{"compound": "the reaction Ru(CH3C(O)CHC(CH2)O)* → Ru* + CH3C(O)CHC(CH2)O* on Ru(10-15)", "method": "RPBE//rev-vdW-DF2", "remark": "this method puts whole depositions too far uphill", "ΔE of reaction with adsorbates at infinite separation [eV]": 0.41}